Formula, Space group, Case, Theory, Remark, Result
A15 Nb3In, -, "Pd substituting for In, 1 in every 8 substituted", MS1, doubtful: it includes the strain energy of another functional's geometry, substitution energy -0.59 eV
Pt3Ir2Co, #65, -, r²SCAN, -, magnetic moment 0.43 μB/atom